Calculated properties

| formula | symmetry | system | functional | remark | result |
|---|---|---|---|---|---|
| amorphous InGaZnO4 surface with 6.9 OH groups per nm² | - | band of the Al-O stretch of O bonded to Al, Ga and In (mixed with the In-O stretch of O bonded to Al, Ga and In; one mode per cell) at the reacting site after the step O-AlMe(OiPr)* + H2O → O-Al(OH)(OiPr)* + CH4 (earlier: AlMe2(OiPr) monomer binds at O-H and loses Me as CH4), 1.2 nm² cell | r2SCAN+rVV10 | not checked against measurements; one small patch, and a learned potential made the glass; the product may have lower forms | surface-normal component of the infrared intensity per cell 17 km/mol |
| diamond cubic Si | Fd-3m | Au on Si's site next to interstitial Na, charge -1, spin 1/2, about C1 symmetry, nucleus: Si with 3 Si at 2.32 to 2.40 Å, 1 Au at 2.46 Å and 1 Na at 2.76 Å, 3.85 Å from the atom with the most spin | DD-PBE0 on HSE06 geometries | - | atomic spin population (Voronoi partitioning) 0.070 electrons |
| transition state in the aqueous oxidation of the Si-Si bond of SiH3-SiH3 (a cluster model of silicon) by H2O2 | - | 1 further explicit water, etchant at 1 mol/L, one-step oxidation; at this point: 2 Si-O bonds form, Si-Si breaks and O-O breaks | ωB97M-V/SMD//B3LYP-D4 | - | Wiberg bond index (WBI) for the Si-Si bond to the departing group 0.88; q_IAO(central Si) 0.55 e; IAO-derived partial atomic charge on the Si being displaced 0.34 e; Wiberg bond order (WBO) of the forming silicon–oxygen bond 0.35 |
| WC | P-6m2 | Os migration by the vacancy mechanism, on C's site, paired with a vacancy of C | r²SCAN | this method missed its lab check; an upper bound | diffusion activation energy at constant vacancy concentration 2.60 eV |
| amorphous Ga-Zn oxide (Ga:Zn = 2:1) | - | Ga atom (bonded to 4 O; 3.62 Å from the defect) at an O vacancy (charge 0; the missing O was bonded to 2 Ga and 1 Zn; nearest metals Ga at 1.4 Å, Ga at 1.7 Å, Zn at 2.3 Å, Ga at 3.1 Å and Ga at 3.1 Å) | LAK on r2SCAN geometries | such values missed their lab check; a learned potential made the glass | ⁷¹Ga quadrupolar coupling constant C_Q -11.1 MHz |
| polar Pca2₁ phase of HfO2 with 12.5 cat.% Y and compensating vacancies on 3.12% of O sites, the Y filling adjacent cation planes perpendicular to b in turn | - | stress-free, Hf28Y4O62 cell, single domain, axis 1 the long one and 3 along the polarization as counted from fluorite | HSE | not checked against measurements | piezoelectric modulus e33 -0.92 C/m²; piezoelectric modulus e31 -1.17 C/m²; piezoelectric modulus e32 -1.16 C/m²; piezoelectric modulus e15 -0.12 C/m²; piezoelectric modulus e24 0.47 C/m² |
| Q³ α-cristobalite SiO2(101) surface (4.9 SiOH nm⁻²) | - | band of the O-H stretch of OH bonded to Hf (one mode per cell) at the reacting site before the step O-HfCl2(OH)* + H2O → O-HfCl(OH)2* + HCl (earlier: HfCl4 binds at O-H and loses Cl as HCl, then H2O replaces the grafted group's Cl with OH, releasing HCl), 1.6 nm² cell | GGA-PBEsol | such values missed their lab check in r2SCAN+rVV10 | wave number (harmonic) 3700 cm-1 |
| additional tungsten atom in the amorphous SiO2 matrix | - | charge +2, Fermi level at mid-gap, mean over cells' lowest sites | DD-PBE0 on r2SCAN geometries | not checked against measurements; a learned potential made the glass; this method may prefer other sites | insertion energy relative to an isolated W atom -1.94 eV |
| molybdenite (MoS2) | P6_3/mmc | H in an interstitial position (H_{i}), net spin 0 μB at charge +1 and 1 μB at charge 0 | HISS + one-dimensional multiphonon theory with HSE06 coupling | one vibration describes it poorly; such values missed their lab check badly, and real capture can be far faster | direct multiphonon hole capture cross-section at room temperature, charge state 0 6e-15 cm² |
| polar orthorhombic HfO2 | Pca2_1 | H–Y complex (H_{i}–Y_{Hf}), charge -2, C1 symmetry, local vibrational mode: the 3rd highest of 3 | r²SCAN | - | wave number within the harmonic approximation 1135 cm-1; harmonic vibrational frequency (96-site supercell, single k-point) 1134 cm-1; harmonic wavenumber with deuterium substituted for the hydrogen atom of the defect 844 cm-1 |
| Al_5 cluster on the clean TiC(100) surface | - | lowest flat-lying form | r2SCAN+rVV10 | - | shortest Al-Al internuclear distance in the cluster 2.63 Å; minimum distance to surface C atoms 2.00 Å; net atomic charge summed over the cluster, Bader method 3.00 e; Hirshfeld net spin population N↑ − N↓ of the cluster 0.0 Bohr magnetons; cluster adhesion energy referenced to the unrelaxed gas-phase cluster in its supported shape (positive means bound) 10.58 eV |
| beta-Si3N4 | P63/m | C on N's site next to Si on N's site, charge -1, spin 1/2, on the N site with 3 Si at a mean 1.73 Å and the N site with 3 Si at a mean 1.73 Å, about C1 symmetry, nucleus: C with 4 Si at 1.82 to 1.95 Å, part of the defect, 3.37 Å from the atom with the most spin | PBEsol on HSE06 geometries | this charge is never the stable one | isotropic HFCC for ¹³C 63.2 MHz; ¹³C anisotropic hyperfine parameter b (A∥ = a + 2b) 4.96 MHz; atomic spin population (Voronoi partitioning) 0.071 electrons |
| thermal ALD of MoSi2 on Mo/Si-terminated tetragonal MoSi2(110) from MoH2Cp2, then SiH2I2 | - | doses: 10 Pa for 2 s then 100 Pa for 10 s, with 5 s purges | a mean-field microkinetic model on optB88-vdW//rev-vdW-DF2 (worse than guessing on published processes) | this model missed its lab check; the precursor already loosens a ligand as it lands; the model has no sink for the precursor's carbon, so any that stays limits growth; no growth of MoSi2, with solid SiC favoured; that may be false, as this functional puts deposition too far uphill | net growth per cycle (GPC) of Mo at 100 °C 0.00 atoms/nm²; net growth per cycle (GPC) of Si at 100 °C 0.00 atoms/nm² |
| cyclo[CH(SiCl2)CHCHCHCH]* → Cp(ads) + SiCl2* on the Si/Ti-terminated (0001) surface of Ti5Si3 | - | - | rev-vdW-DF2 | not checked against measurements; the program warned about an electronic state | reaction energy with each species adsorbed separately -1.21 eV |
| CaF2 | Fm-3m | La on Ca's site next to O on F's site, in its lowest form at each charge | HSE | the supercell may bias an open shell's anisotropy; not checked against measurements | (+1/0) charge transition level above the VBM at -1.5% hydrostatic volume change 3.007 eV; (+1/0) charge transition level above the VBM at +1.5% hydrostatic volume change 3.033 eV; charge transition level ε(+1/0) relative to the VBM at -2% biaxial strain in the (001) plane, most favorable defect orientation 2.976 eV; charge transition level ε(+1/0) relative to the VBM at +2% biaxial strain in the (001) plane, most favorable defect orientation 3.019 eV; Fermi level above EV at which the stable charge state changes between +1 and 0, for the lowest-energy defect orientation at -1% strain under uniaxial stress along [110] 3.016 eV; Fermi level above EV at which the stable charge state changes between +1 and 0, for the lowest-energy defect orientation at +1% strain under uniaxial stress along [110] 3.021 eV |
| gaseous MgCp(vinyl) | - | name: (cyclopentadienyl)(vinyl)magnesium | G0W0@ωB97X-D3(BJ)//ωB97X-D3(BJ) | - | ionisation energy of occupied level 1, counted from the highest, degenerate levels grouped 9.0 eV |